Calculations on a surface O atom (bonded to H and Si, and to Ga of the adsorbate; donating an H bond to O; level with the adsorbate-free surface's top heavy atom) beside intact adsorbed GaF3 on α-cristobalite SiO₂(101) surface with 4.9 single silanol groups per nm² (coverage 0.61 per nm²) with r2SCAN on r2SCAN+rVV10 geometries yield a Bader charge of O (ground state) of -1.46 e and a Bader charge of O (with the core hole, counting its charge) of -0.89 e. With r2SCAN on r2SCAN+rVV10 geometries, we obtain for a surface O atom (bonded to 3 Al, and to Mg of the adsorbate; 2.6 Å below the adsorbate-free surface's top heavy atom; one of 2 alike) beside intact adsorbed MgCp2 on a-Al₂O₃ with OH coverage of 7.2 nm⁻² (coverage 0.90 per nm²) (remark: one small patch, and a learned potential made the glass; the surface is metastable, as it has a lower form; partly dissociated, with a bond stretched by over 18%; a bond of the surface opens) a Bader charge of O (ground state) of -1.67 e, a Bader charge of O (with the core hole, counting its charge) of -0.96 e and a range of the initial-state O 1s shifts over the like atoms (highest less lowest) of 0.10 eV. Calculations on a native O interstitial paired with H in an interstitial position in monoclinic hafnia (charge -1) with r2SCAN meta-GGA yield a Bader charge of O (one atom 0.5 Å from the defect's centre) of -1.30 e, a Bader charge of O (mean over 2 atoms 2.2 Å from the defect's centre) of -1.33 e, a Bader charge of O (one atom 2.3 Å from the defect's centre) of -1.27 e, a Bader charge of Hf (mean over 3 atoms 2.4 Å from the defect's centre) of 2.65 e, a Bader charge of O (one atom 2.4 Å from the defect's centre) of -1.37 e and a Bader charge of O (one atom 2.6 Å from the defect's centre) of -1.35 e.